Simulation summary

C6IrN2P4RhSr6 (Pm) by HSE (remark: doubtful: it includes the strain energy of another functional's geometry) → energy of mixing ΔE_mix (reference states: Sr3IrC3P2N and Sr3RhC3P2N, both in space group Pm) -8.011 meV per atom